Within RPBE+U, HfZrNb<sub>2</sub>O<sub>8</sub> (C222) (remark: doubtful) is found to have a density of states within about 0.4 eV of the Fermi energy of 0.527 states/eV per atom.